Calculated properties

## HgNaO₄P (Cmcm)
r2SCAN results
volume: 12.7 Å³ per atom

## O₄ScTa (P2₁/c)
r2SCAN results
volume: 11.9 Å³ per atom